Simulation summary

Formula  System  Functional  Shortest bond length Ni-Al [Å]  Longest bond length Ni-Al [Å]  Shortest bond length Ni-Ni [Å]  Longest bond length Ni-Ni [Å]  Bond length Ni-N (to the adsorbate) [Å]
pristine NiAl(110)  surface Ni atom (bonded to 6 Al and 3 Ni, and to N of the adsorbate; level with the adsorbate-free surface's top heavy atom) beside intact adsorbed benzotriazole, at a coverage of 1.08/nm²  r²SCAN+rVV10  2.43  2.68  2.81  2.90  1.91